Simulation summary

harmonic transition-state theory on optB88-vdW//rev-vdW-DF2 predicts that the surface reaction Al(CH3)2Cl_ads → Al(CH3)Cl_ads + CH3_ads on Ni2Al3(10-11), Al termination (remark: the same calculation in rev-vdW-DF2 missed its lab check on barriers) has a 200 °C forward rate constant, log10(k/s⁻¹) of 10.5, a 300 °C forward rate constant, log10(k/s⁻¹) of 10.9, a 400 °C forward rate constant, log10(k/s⁻¹) of 11.2, a log10 of the backward rate constant in site⁻¹ s⁻¹ at 300 °C and unit coverages of 7.6 and a log10 of the reaction probability per gas-surface collision at 300 °C of 0.0.

PBEsol on r2SCAN+rVV10 geometries gives Ge in place of Ga at the 180° domain wall on (21-30) in wurtzite GaN (an IDB* with a kink every 2½ cells, whose step moves those kinks, charge +1, one defect per 87 Å² of wall) (remark: not checked against measurements) an activation energy for motion of an equal area of pristine domain wall of 1.095 eV.

r2SCAN predicts that a Zn atom (bonded to 4 O; 3.37 Å from the defect) at an O vacancy with one H 2.7 Å away (charge -1; as H on metal; the missing O was bonded to 4 Zn; the metals nearest to the vacant site are Zn at 1.6 Å, Zn at 1.7 Å, Zn at 1.7 Å, Zn at 2.8 Å and Zn at 3.1 Å) in a-InZnO (In:Zn = 1:5) (remark: not checked against measurements; a learned potential made the glass; metals trap two of the electrons, and in HSE06 such forms are almost never as stable as charge +1; without the cell's charged background, about 0.2 eV higher per unit of positive charge; with the core hole its sign may differ) has an initial-state Zn 1s core-level binding energy shift relative to the Zn average in the defect-free film of -0.12 eV and a defect-induced initial-state shift in the Zn 1s binding energy of the same atom of 0.12 eV.

RPBE on r2SCAN+rVV10 geometries gives an orthorhombic (Pca2_1) Hf0.5Zr0.5O2(001) ferroelectric capacitor with Ta-terminated TaN(111) electrodes at zero bias (8 cation planes thick, ordered alloy, rock-salt TaN strained to fit the film, abrupt single-domain model, polarization counted from cubic fluorite, with 1 O removed for each outermost cation at its top interface, polarized toward the top interface) (remark: not checked against measurements; an electrode reconstructed; an electrode reconstructed in the reference capacitor) a shift in the top-electrode electron injection barrier, referenced to the stoichiometric interface of -1.23 eV.

HSE06 on r2SCAN geometries predicts that an O atom (bonded to 2 In and 2 Zn; 3.61 Å from the defect) at interstitial H (charge +1; as a hydroxyl; nearest metals Ga at 2.2 Å, Zn at 2.4 Å, Zn at 2.6 Å, Ga at 2.9 Å and In at 2.9 Å) in non-crystalline In–Ga–Zn oxide with [In]:[Ga]:[Zn] = 2:1:3 (remark: such values missed their lab check; a learned potential made the glass) has an oxygen-17 quadrupolar coupling C_Q of 3.22 MHz.

PBEsol on HSE06 geometries predicts that Os on Ti's site in rutile TiO2 (P42/mnm) (charge -1, spin 1/2, about C2h symmetry, nucleus: Ti with 6 O at 1.93 to 2.03 Å, 3.58 Å from the atom with the most spin, mean of 4 alike) (remark: hardly checked against measurements for such a metal) has an isotropic hyperfine parameter a for ⁴⁷Ti of 0.05 MHz and a dipolar hyperfine constant T for ⁴⁷Ti (A∥ = a_iso + 2T) of 0.38 MHz.

BEEF-vdW on rescaled rev-vdW-DF2 geometries gives near-surface diffusion of C away from the bulk in Al/Rh-terminated RhAl(110) (1.3 C atoms/nm², from the lowest-energy site at a depth of 2.15–4.3 Å to the lowest-energy site within 2.15 Å below the surface) (remark: not checked against measurements; not the effective barrier, as the route passes a lower minimum that would trap the atom) a transition-state energy relative to the initial state, excluding zero-point energy of 0.75 eV.

optB88-vdW//rev-vdW-DF2 gives dissociation of adsorbed Al(C2H5)I into Al(C2H5)* and I* on Al-terminated ZrAl3(110) (D0₂₃ structure) (remark: this method puts whole depositions too far uphill) a reaction energy relative to isolated adsorbed species, without coadsorbate interactions of -0.11 eV.

r2SCAN+rVV10//rev-vdW-DF2 predicts that MoI4 adsorbed on Si-terminated Mo3Si(110) precovered with 3.7 N(CH3)2 per nm² (1.35 nm² cell) (remark: the same calculation in rev-vdW-DF2 missed its lab check on clean surfaces; the layer rearranges into a higher form than its reference, and a lower one may exist; it may split as it lands; the search may have missed a lower arrangement of the layer) has a ΔE_ads relative to the clean surface (positive = weaker adsorption) of 2.03 eV.

HSE06 on r2SCAN+rVV10 geometries predicts that non-polar orthorhombic (Pbcn) HfO2 with Sr on 6.25% of the cation sites and compensating vacancies on 3.12% of the O sites, with the dopants filling adjacent cation planes in turn, normal to the polar phase's c axis (Hf30Sr2O62 cell at its equilibrium lattice parameters) (remark: not checked against measurements) has a theoretical electronic band gap (counting any defect levels) of 5.24 eV.

TASK predicts that a Ga vacancy with added 3 H near the interface of Si3N4 on the polar faces of Al0.25Ga0.75N (site in Al0.25Ga0.75N, distance to interface 1 = 3.2 Å, Al0.25Ga0.75N(0001) metal face next to Si3N4) (remark: one site in one model; shallow levels aren't counted) has an equilibrium charge state with EF = E_VBM of Al0.25Ga0.75N of 1 e and a stable defect charge state at EF = EC of Al0.25Ga0.75N of 0.00 e.

r2SCAN predicts that an excess oxygen atom in a-Ru72B28 (in one cell, at the most stable site, with nearby atoms B 1.36, Ru 1.99, Ru 2.06 Å away) (remark: a most stable site has a host atom moved to another place, and a lower one may have been missed; a learned potential made the glass) has a Bader effective charge of O of -1.35 e, an O partial volume (approx.) of 7.2 Å³ and a largest shift in a host atom's position (one boron atom) of 3.16 Å.

PBEsol gives the band of the O-H stretch of hydrogen-bonded OH bonded to Hf and Si (one mode per cell) at the reacting site before the step O-HfI3* + H2O → O-HfI2(OH)* + HI (earlier: HfI4 binds at O-H and loses I as HI) on Q³ α-cristobalite SiO2(101) surface (4.9 SiOH nm⁻²) (cell area 1.6 nm²) (remark: such values missed their lab check in r2SCAN+rVV10) a harmonic vibrational frequency of 3183 cm⁻¹.

ωB97M-V/SMD//B3LYP-D4 predicts that the aqueous cleavage of the Si-As bond of SiF3-AsH2 (a cluster model of arsenic-doped silicon) by HF (3 additional explicit water molecules, 1 M etchant, associative mechanism) (remark: this method missed its lab check) has an overall free-energy barrier ΔG‡ (25 °C, largest climb from the reactants or any earlier minimum) of 44.0 kJ/mol, a per-bond log10 TST rate (rate in s⁻¹) for 1 M etchant at T = 25 °C of 5.1 and a decimal logarithm of the second-order Eyring rate coefficient per bond in dm³ mol⁻¹ s⁻¹ at 25 °C and infinite dilution of 5.1.

transition-state theory on RPBE with r2SCAN+rVV10's prefactor predicts that an isolated Ti adatom on strained Ag(111) (in-plane εxx = εyy = −3%) (remark: not checked against measurements; only a scale, as the barrier is under 3 kT) has a surface-diffusion hop rate per path, lowest-barrier direction, 25 °C of 1.4e+12 s⁻¹, a surface-diffusion hop rate per path, lowest-barrier direction, 100 °C of 1.4e+12 s⁻¹, a surface-diffusion hop rate per path, lowest-barrier direction, 250 °C of 1.4e+12 s⁻¹ and a surface-diffusion hop rate per path, lowest-barrier direction, 400 °C of 1.4e+12 s⁻¹.

HSE06 on r2SCAN geometries predicts that an O atom (bonded to 2 In, 1 Ga and 1 Zn at 1.88 to 2.39 Å) in non-crystalline In–Ga–Zn oxide with [In]:[Ga]:[Zn] = 5:1:6 (defect-free quenched configuration #5) (remark: such values missed their lab check; a learned potential made the glass; the sign means little, as η is near 1) has an oxygen-17 quadrupolar coupling C_Q of 1.90 MHz.

PBEsol predicts that HfO2 in the polar orthorhombic phase (space group Pca2_1, No. 29) with uncompensated V_O on 3.12% of O sites (Hf32O62 cell, energetically most favorable orientation of this phase when held to the polar phase's (111) plane at 0% equibiaxial strain) (remark: not checked against measurements) has a shortest pseudocubic lattice parameter of 5.015 Å, an intermediate pseudocubic lattice constant of 5.022 Å and a long-axis lattice parameter of the pseudocubic cell of 5.226 Å.

rev-vdW-DF2 gives the SiH3CH3* → SiH2CH3* + H* step on Ni/Si-terminated NiSi(111) carrying 0.6 preadsorbed 1,4-diisopropyl-1,4-diazabutadiene (iPr-dad) ligands per nm² (1.54 nm² cell, iPr-dad: 1,4-diisopropyl-1,4-diazabutadiene) (remark: not checked against measurements; an adsorbed state may be short-lived) a reaction energy relative to isolated adsorbed species, without coadsorbate interactions of -1.22 eV.

HSE06-D3(BJ)//r2SCAN+rVV10 gives the ligand transfer F* + HI → I* + HF, which hands I to a top Sc atom (originally bonded to 5 F) on ScF3(100) at its fivefold site (1.62 nm² cell) (remark: r2SCAN+rVV10 missed its lab check on barriers; a barrierless path may exist; a higher saddle may lie on the way; the saddle covers only a later part of the step; the saddle may be that of another motion) an activation energy from the initial state of 0.67 eV and a saddle-point energy relative to the separated reactants of -0.24 eV.

r2SCAN+rVV10 predicts that the reaction P-O + H2S → P-SH + H-O of one molecule with one P-O bond in borophosphosilicate glass (Si28B6P4O75, B:P:Si = 3:2:14) (one 1.58 Å bond selected for a low-lying TS, attacked P [4 O], leaving O [1 P, 1 Si], angle 131° to the bond, product) (remark: the glass is a bond-switching model) has a Bader charge on the attacked P atom of 3.35 e, a Bader charge of the leaving oxygen of -1.51 e, a Bader charge on the S atom of the molecule of -0.40 e and a partial charge (Bader) on the transferred H of 0.69 e.

r2SCAN+rVV10//rev-vdW-DF2 gives the reaction Al(Me-amd)* → Al* + Me-amd* on Al/Cu-terminated θ-CuAl2(101) (Me-amd: N,N'-dimethylacetamidinate) (remark: the same calculation in rev-vdW-DF2 missed its lab check) an activation barrier relative to the adsorbed reactant of 0.69 eV.

PBE0-D3(BJ)/SMD//B3LYP-D4 gives the wet chemical oxidation of the Cd-Te bond in CdTe (cluster model Cd(OH)(H2O)2-TeH) by aqueous H2O2 (1 M etchant, +3 explicit H2O, multi-step oxidation) (remark: this method missed its lab check; a structure keeps a stray imaginary mode; includes the metal's uptake of water; the metal may hold too few waters) a Gibbs energy of the third intermediate relative to the separated reactants (with the bond whole and a new group other than water on the metal after the oxidant has split, 25 °C) of -182.3 kJ/mol, a Gibbs energy of the fourth transition state relative to the separated reactants (Te-O forms and 2 H transfers, 25 °C) of -171.4 kJ/mol, a Gibbs energy of the fourth intermediate relative to the separated reactants (with the bond whole and a new group other than water on the metal after the oxidant has split, 25 °C) of -173.3 kJ/mol, a relative Gibbs energy of TS5 (H transfer, 25 °C, separated reactants = 0) of -181.7 kJ/mol, a Gibbs energy of the fifth intermediate relative to the separated reactants (with the bond whole and a new group other than water on the metal after the oxidant has split, 25 °C) of -188.5 kJ/mol and a Gibbs energy of the sixth transition state relative to the separated reactants (2 H transfers, 25 °C) of -168.5 kJ/mol.

optB88-vdW on rev-vdW-DF2 geometries gives an ordered monolayer of the sulfonic acid C6H6O3S (R-SO3H → RSO3* + ½ H2, R = phenyl) on bare Ru(0001) (remark: this kind of calculation missed its lab check) a most favourable monolayer density in terms of energy per molecule (of 3.17, 3.97 and 4.54) of 4.54 molecules/nm².

r2SCAN+rVV10//rev-vdW-DF2 predicts that the Hf(CH3O)(CH3) adsorbate on the Hf/N-terminated HfN(100) facet (remark: the same calculation in rev-vdW-DF2 missed its lab check) has a reaction energy to form it from solid hafnium and gaseous CH4, H2O and H2 of -0.51 eV.